First-principles data

RuS2 (Pnnm) by PBE0 -> calculated energy gap 2.3 eV [lab value: RuS2 (laurite, Pa-3): band gap 1.4 eV (approximate value)]
AuCsC2 (P42/mmc) by GW (G0W0 from r²SCAN) -> calculated energy gap 3.5 eV
TaRb2Br2I4 (I4/mmm) by TASK (remark: doubtful: a missing or small moment may come from starting with too little spin, or none) -> calculated energy gap 0.0 eV
C14H20AgF12N2O2 (P2/c) by HSE06+D3(BJ) (remark: doubtful: the cells may be in different spin or electronic states, so their differences needn't come from the stated change) -> calculated energy gap 0.0 eV
MgTaPt2 (Fm-3m) by HSEsol -> calculated energy gap 0.0 eV
C12H16Cl4N2O6Pt (P-1), under an applied pressure of 8 GPa by DFT-LDA -> calculated energy gap 1.0 eV
NpBr3 (P63/m) by PBEsol+U+SOC -> calculated energy gap 2.8 eV
CrNb2TiN4 (R3m) by HSE12s -> calculated energy gap 0.0 eV
Cu2PtTa (Pmmn) by DFT (PBEsol) -> calculated energy gap 0.0 eV
MoSi4C5 (R3m), ε_biax = +1% in the (0001) plane, all other strains zero by DFT (PBEsol) -> calculated energy gap 0.0 eV
GeH2 (Pnma) by HSE06 hybrid DFT -> calculated energy gap 0.0 eV
C8H5NiS5 (P21), under an applied pressure of 6 GPa by HSE06+D3(BJ) -> calculated energy gap 1.0 eV
Ba4CuAuSi6 (Fmm2) by AM05 -> calculated energy gap 0.0 eV
SnSr4GeO8 (Cmmm) by HSE06 hybrid DFT -> calculated energy gap 4.5 eV
C4H16Cl4FeN2 (P21/c), at 1.5 GPa by HISS -> calculated energy gap 5.1 eV
InCdAgSe3 (Cc) by HSE06 hybrid DFT -> calculated energy gap 0.9 eV